Computed values

compound  system  theory  remark  result
N on O's site in amorphous InGaZnO4 of low density (5.53 g/cm³)  at an O site originally bonded to Ga at 1.83 Å, Zn at 1.98 Å, In at 2.16 Å, Zn at 2.49 Å  hybrid DFT (HSE06)  a learned potential made the glass; not checked against measurements, and a related check on crystals missed; one site in one model  incorporation energy of ½N2 into the O vacancy (initial charge 0, final charge -1, Fermi energy at the CBM, negative if exothermic) -0.01 eV; incorporation energy of ½N2 into the O vacancy (initial charge +2, final charge -1, Fermi energy at the CBM, negative if exothermic) -0.98 eV
nitrogen-on-oxygen substitutional defect in amorphous indium-gallium-zinc oxide (In:Ga:Zn molar ratio of 2:1:2)  in place of an O atom that had two Ga neighbors at 1.82 and 1.85 Å and one Zn neighbor at 1.98 Å  DD-PBE0  a learned potential made the glass; not checked against measurements, and a related check on crystals missed; one site in one model  incorporation energy of ½N2 into the O vacancy (initial charge 0, final charge -1, Fermi energy at the CBM, negative if exothermic) -0.18 eV; incorporation energy of ½N2 into the O vacancy (initial charge +2, final charge -1, Fermi energy at the CBM, negative if exothermic) -0.32 eV
fluorine incorporated in place of oxygen in an amorphous In-Zn-O network (In-to-Zn ratio of 1 to 2)  in place of an O atom that was bonded to four In atoms at 2.11, 2.13, 2.26 and 2.32 Å  hybrid DFT (HSE06)  a learned potential made the glass; not checked against measurements; one site in one model; includes a lasting rearrangement of the glass  incorporation energy of ½F2 into the O vacancy (initial charge 0, final charge +1, Fermi energy at the CBM, negative if exothermic) -4.10 eV; incorporation energy of ½F2 into the O vacancy (initial charge +2, final charge +1, Fermi energy at the CBM, negative if exothermic) -4.45 eV
fluorine-on-oxygen substitutional defect in amorphous indium-gallium-zinc oxide (In:Ga:Zn molar ratio of 2:1:1)  In–O bond distances of 2.02, 2.06 and 2.12 Å at this oxygen site before the defect is introduced  HSE06 (relaxed in HSE06)  a learned potential made the glass; not checked against measurements; one site in one model  incorporation energy of ½F2 into the O vacancy (initial charge 0, final charge +1, Fermi energy at the CBM, negative if exothermic) -3.93 eV; incorporation energy of ½F2 into the O vacancy (initial charge +2, final charge +1, Fermi energy at the CBM, negative if exothermic) -4.51 eV
nitrogen-on-oxygen substitutional defect in amorphous indium-gallium-zinc oxide (In:Ga:Zn molar ratio of 5:1:6)  O site, d(O–Zn) = 2.02, 2.03 Å and d(O–In) = 2.17, 2.19 Å in the pristine structure  HSE06 (relaxed in HSE06)  a learned potential made the glass; not checked against measurements, and a related check on crystals missed; one site in one model  incorporation energy of ½N2 into the O vacancy (initial charge 0, final charge -1, Fermi energy at the CBM, negative if exothermic) 1.09 eV; incorporation energy of ½N2 into the O vacancy (initial charge +2, final charge -1, Fermi energy at the CBM, negative if exothermic) 1.47 eV
F on O's site in amorphous In-Ga-Zn oxide (In:Ga:Zn = 3:1:2)  at an O site originally bonded to Ga at 1.80 Å, In at 2.07 Å, In at 2.24 Å  HISS  a learned potential made the glass; not checked against measurements; one site in one model  incorporation energy of ½F2 into the O vacancy (initial charge 0, final charge +1, Fermi energy at the CBM, negative if exothermic) -4.58 eV; incorporation energy of ½F2 into the O vacancy (initial charge +2, final charge +1, Fermi energy at the CBM, negative if exothermic) -4.65 eV
nitrogen incorporated in place of oxygen in an amorphous Ga-Zn-O network (Ga-to-Zn ratio of 1 to 2)  first shell of the O site before the defect is introduced: Ga at 1.89 Å, Zn at 1.96, 2.01 and 2.02 Å  DFT (r2SCAN)  a learned potential made the glass; not checked against measurements, and a related check on crystals missed; one site in one model  incorporation energy of ½N2 into the O vacancy (initial charge 0, final charge -1, Fermi energy at the CBM, negative if exothermic) 0.31 eV; incorporation energy of ½N2 into the O vacancy (initial charge +2, final charge -1, Fermi energy at the CBM, negative if exothermic) 0.35 eV
chlorine incorporated in place of oxygen in an amorphous In-Zn-O network (In-to-Zn ratio of 2 to 1)  O site, d(O–Zn) = 2.07, 2.10 Å and d(O–In) = 2.17, 2.32 Å in the pristine structure  hybrid DFT (HSE06)  a learned potential made the glass; not checked against measurements; one site in one model  incorporation energy of ½Cl2 into the O vacancy (initial charge +2, final charge +1, Fermi energy at the CBM, negative if exothermic) -1.65 eV
Cl on O's site in amorphous In-Ga-Zn oxide (In:Ga:Zn = 1:4:1)  at an O site originally bonded to Ga at 1.83 Å, Ga at 1.87 Å, In at 2.25 Å  HISS  a learned potential made the glass; not checked against measurements; one site in one model  incorporation energy of ½Cl2 into the O vacancy (initial charge 0, final charge +1, Fermi energy at the CBM, negative if exothermic) -1.85 eV; incorporation energy of ½Cl2 into the O vacancy (initial charge +2, final charge +1, Fermi energy at the CBM, negative if exothermic) -3.46 eV
nitrogen incorporated in place of oxygen in an amorphous In-Ga-O network (In-to-Ga ratio of 1 to 2)  oxygen site, original nearest neighbors: Ga 1.83 Å, In 2.06 Å, In 2.15 Å  DFT (r2SCAN)  a learned potential made the glass; not checked against measurements, and a related check on crystals missed; one site in one model  incorporation energy of ½N2 into the O vacancy (initial charge 0, final charge -1, Fermi energy at the CBM, negative if exothermic) -0.11 eV; incorporation energy of ½N2 into the O vacancy (initial charge +2, final charge -1, Fermi energy at the CBM, negative if exothermic) 0.00 eV
nitrogen-on-oxygen substitutional defect in amorphous indium-gallium-zinc oxide (In:Ga:Zn molar ratio of 3:2:1)  mean over 3 sites with 2 In + 1 Ga + 1 Zn around the replaced O  hybrid DFT (HSE06)  a learned potential made the glass; not checked against measurements, and a related check on crystals missed  incorporation energy of ½N2 into the O vacancy (initial charge 0, final charge -1, Fermi energy at the CBM, negative if exothermic) -0.23 eV
N on O's site in amorphous Ga2O3  at an O site originally bonded to Ga at 1.86 Å, Ga at 1.89 Å, Ga at 1.96 Å  DD-PBE0  a learned potential made the glass; not checked against measurements, and a related check on crystals missed; one site in one model  incorporation energy of ½N2 into the O vacancy (initial charge 0, final charge -1, Fermi energy at the CBM, negative if exothermic) -1.91 eV; incorporation energy of ½N2 into the O vacancy (initial charge +2, final charge -1, Fermi energy at the CBM, negative if exothermic) -4.20 eV
nitrogen incorporated in place of oxygen in an amorphous Ga-Zn-O network (Ga-to-Zn ratio of 1 to 1)  in place of an O atom that had two Ga neighbors at 1.80 and 1.83 Å and one Zn neighbor at 1.95 Å  hybrid DFT (HSE06)  a learned potential made the glass; not checked against measurements, and a related check on crystals missed; one site in one model  incorporation energy of ½N2 into the O vacancy (initial charge 0, final charge -1, Fermi energy at the CBM, negative if exothermic) 0.32 eV; incorporation energy of ½N2 into the O vacancy (initial charge +2, final charge -1, Fermi energy at the CBM, negative if exothermic) -1.08 eV
fluorine incorporated in place of oxygen in an amorphous Ga-Zn-O network (Ga-to-Zn ratio of 1 to 5)  first shell of the O site before the defect is introduced: Ga at 1.82 Å, Zn at 1.94, 2.07 and 2.11 Å  hybrid DFT (HSE06)  a learned potential made the glass; not checked against measurements; one site in one model  incorporation energy of ½F2 into the O vacancy (initial charge 0, final charge +1, Fermi energy at the CBM, negative if exothermic) -3.80 eV; incorporation energy of ½F2 into the O vacancy (initial charge +2, final charge +1, Fermi energy at the CBM, negative if exothermic) -4.68 eV
nitrogen incorporated in place of oxygen in an amorphous In-Ga-O network (In-to-Ga ratio of 2 to 1)  oxygen site, original nearest neighbors: Ga 1.90 Å, In 2.03 Å, In 2.18 Å  HISS  a learned potential made the glass; not checked against measurements, and a related check on crystals missed; one site in one model  incorporation energy of ½N2 into the O vacancy (initial charge 0, final charge -1, Fermi energy at the CBM, negative if exothermic) 0.98 eV; incorporation energy of ½N2 into the O vacancy (initial charge +2, final charge -1, Fermi energy at the CBM, negative if exothermic) 0.76 eV
F on O's site in amorphous In-Ga-Zn oxide (In:Ga:Zn = 2:1:3)  at an O site originally bonded to Zn at 1.85 Å, Zn at 2.10 Å, In at 2.15 Å  HSE06 (relaxed in HSE06)  a learned potential made the glass; not checked against measurements; one site in one model  incorporation energy of ½F2 into the O vacancy (initial charge 0, final charge +1, Fermi energy at the CBM, negative if exothermic) -4.42 eV; incorporation energy of ½F2 into the O vacancy (initial charge +2, final charge +1, Fermi energy at the CBM, negative if exothermic) -4.31 eV
nitrogen-on-oxygen substitutional defect in amorphous indium-gallium-zinc oxide (In:Ga:Zn molar ratio of 1:2:1)  O site originally coordinated by two Ga (1.95, 1.98 Å), one Zn (2.03 Å) and one In (2.16 Å)  hybrid DFT (HSE06)  a learned potential made the glass; not checked against measurements, and a related check on crystals missed; one site in one model  incorporation energy of ½N2 into the O vacancy (initial charge 0, final charge -1, Fermi energy at the CBM, negative if exothermic) -0.18 eV; incorporation energy of ½N2 into the O vacancy (initial charge +2, final charge -1, Fermi energy at the CBM, negative if exothermic) -0.60 eV
N on O's site in amorphous In-Zn oxide (In:Zn = 1:1)  at an O site originally bonded to Zn at 1.86 Å, Zn at 1.88 Å, In at 2.07 Å  hybrid DFT (HSE06)  a learned potential made the glass; not checked against measurements, and a related check on crystals missed; one site in one model  incorporation energy of ½N2 into the O vacancy (initial charge 0, final charge -1, Fermi energy at the CBM, negative if exothermic) 1.04 eV; incorporation energy of ½N2 into the O vacancy (initial charge +2, final charge -1, Fermi energy at the CBM, negative if exothermic) 0.22 eV
F on O's site in amorphous In-Ga-Zn oxide (In:Ga:Zn = 1:3:2)  at an O site originally bonded to Ga at 1.87 Å, Ga at 1.87 Å, Ga at 1.88 Å  DD-PBE0  a learned potential made the glass; not checked against measurements; one site in one model  incorporation energy of ½F2 into the O vacancy (initial charge 0, final charge +1, Fermi energy at the CBM, negative if exothermic) -3.63 eV; incorporation energy of ½F2 into the O vacancy (initial charge +2, final charge +1, Fermi energy at the CBM, negative if exothermic) -5.73 eV
nitrogen incorporated in place of oxygen in an amorphous In-Ga-O network (In-to-Ga ratio of 1 to 5)  in place of an O atom that had two Ga neighbors at 1.83 and 1.85 Å and one In neighbor at 2.13 Å  DD-PBE0  a learned potential made the glass; not checked against measurements, and a related check on crystals missed; one site in one model  incorporation energy of ½N2 into the O vacancy (initial charge 0, final charge -1, Fermi energy at the CBM, negative if exothermic) -1.13 eV; incorporation energy of ½N2 into the O vacancy (initial charge +2, final charge -1, Fermi energy at the CBM, negative if exothermic) -4.25 eV
Cl on O's site in amorphous In-Ga-Zn oxide (In:Ga:Zn = 5:1:3)  at an O site originally bonded to Ga at 1.88 Å, In at 2.16 Å, In at 2.18 Å, In at 2.23 Å  hybrid DFT (HSE06)  a learned potential made the glass; not checked against measurements; one site in one model  incorporation energy of ½Cl2 into the O vacancy (initial charge 0, final charge +1, Fermi energy at the CBM, negative if exothermic) -0.68 eV; incorporation energy of ½Cl2 into the O vacancy (initial charge +2, final charge +1, Fermi energy at the CBM, negative if exothermic) 0.15 eV
fluorine-on-oxygen substitutional defect in amorphous indium-gallium-zinc oxide (In:Ga:Zn molar ratio of 3:1:1)  fourfold-coordinated O site, originally 1.86 Å from Ga, 2.06 Å from Zn, 2.34 and 2.48 Å from two In  DFT (r2SCAN)  a learned potential made the glass; not checked against measurements; one site in one model  incorporation energy of ½F2 into the O vacancy (initial charge 0, final charge +1, Fermi energy at the CBM, negative if exothermic) -5.44 eV; incorporation energy of ½F2 into the O vacancy (initial charge +2, final charge +1, Fermi energy at the CBM, negative if exothermic) -3.42 eV
fluorine-on-oxygen substitutional defect in amorphous indium-gallium-zinc oxide (In:Ga:Zn molar ratio of 10:1:1)  first shell of the O site before the defect is introduced: Zn at 2.03 Å, In at 2.13, 2.16 and 2.37 Å  HSE06 (relaxed in HSE06)  a learned potential made the glass; not checked against measurements; one site in one model  incorporation energy of ½F2 into the O vacancy (initial charge 0, final charge +1, Fermi energy at the CBM, negative if exothermic) -4.22 eV; incorporation energy of ½F2 into the O vacancy (initial charge +2, final charge +1, Fermi energy at the CBM, negative if exothermic) -3.76 eV
F on O's site in amorphous In-Ga-Zn oxide (In:Ga:Zn = 4:2:3)  mean over sites  HISS  a learned potential made the glass; not checked against measurements  incorporation energy of ½F2 into the O vacancy (initial charge 0, final charge +1, Fermi energy at the CBM, negative if exothermic) -4.64 eV
fluorine incorporated in place of oxygen in an amorphous In-Zn-O network (In-to-Zn ratio of 1 to 3)  at the oxygen position bound to zinc at 1.95, 1.98 and 2.01 Å and to indium at 2.22 Å before defect formation  DD-PBE0  a learned potential made the glass; not checked against measurements; one site in one model  incorporation energy of ½F2 into the O vacancy (initial charge 0, final charge +1, Fermi energy at the CBM, negative if exothermic) -4.14 eV; incorporation energy of ½F2 into the O vacancy (initial charge +2, final charge +1, Fermi energy at the CBM, negative if exothermic) -5.71 eV
amorphous In2O3 with one O atom replaced by F  in place of an O atom that was bonded to four In atoms at 2.12, 2.15, 2.17 and 2.47 Å  DFT (r2SCAN)  a learned potential made the glass; not checked against measurements; one site in one model  incorporation energy of ½F2 into the O vacancy (initial charge 0, final charge +1, Fermi energy at the CBM, negative if exothermic) -5.06 eV; incorporation energy of ½F2 into the O vacancy (initial charge +2, final charge +1, Fermi energy at the CBM, negative if exothermic) -3.97 eV